{"compound": "CuAgAl2STe3", "space_group": "P1", "method": "MACE-MPA-0 (machine-learned potential)", "volume per atom [A^3/atom]": 27}